Compound & System & Method & Result \\
\hline
Si(111) with an on-top H monolayer (one per top Si) in which F replaces H at an areal density of 7.8 nm⁻² & recoil ejection of SiF from the surface, individual trajectory after a 7.607 eV surface-normal kick toward the vacuum on SiF as a whole, linked to the slab by 3 Si–Si bonds, its Si located 1.61 Å below the uppermost atom, 1.15 nm² cell at 0 K & r2SCAN molecular dynamics & greatest atomic displacement in the substrate at the instant the recoiling SiF escapes 0.44 Å \\
HCl-modified H:Si$_{0.5}$Ge$_{0.5}$(100)-(2×1) (2.4 added HCl/nm², originally one H per dimer atom) & recoil ejection of SiCl3 from the surface, COM kick to SiCl$_3$ along the outward normal, E$_{recoil}$ = 3.928 eV, 1 Si-Ge bond to slab, group's Si at depth 1.08 Å from topmost atom, A$_{cell}$ = 1.22 nm², T = 0 K, one run & r2SCAN molecular dynamics & greatest atomic displacement in the substrate at the instant the recoiling SiCl$_3$ escapes 0.38 Å \\
rearranged form of α-cristobalite SiO2(101) with NH2 & recoil ejection of NH2 from the surface, COM kick to NH$_2$ along the outward normal, E$_{recoil}$ = 6.516 eV, 1 N-Si bond to slab, group's N at depth 0.89 Å from topmost atom, A$_{cell}$ = 1.63 nm², T = 0 K, one run & r2SCAN molecular dynamics & greatest atomic displacement in the substrate at the instant the recoiling NH$_2$ escapes 0.55 Å \\
β-Si$_3$N$_4$(0001) with surface densities of 6.0 nm⁻² for NH$_2$ and 6.0 nm⁻² for NH & recoil ejection of Si(NH2) from the surface, individual trajectory after a 22.62 eV surface-normal kick toward the vacuum on Si(NH$_2$) as a whole, linked to the slab by 3 Si–N bonds, its Si located 2.27 Å below the uppermost atom, 1.50 nm² cell at 0 K & r2SCAN molecular dynamics & greatest atomic displacement in the substrate at the instant the recoiling Si(NH$_2$) escapes 1.71 Å \\